DFT results

Within r2SCAN, amorphous indium gallium tin oxide (In:Ga:Sn = 4:1:1 in atomic ratio) with interstitial hydrogen (model 3 (155 atoms/cell)) (remark: a learned potential made the glass; not checked against measurements) is found to have a mean O-site energy relative to the most stable form identified, over all O sites, +1 charge state of 0.79 eV and a standard deviation of the energy over all O sites, charge +1 of 0.40 eV.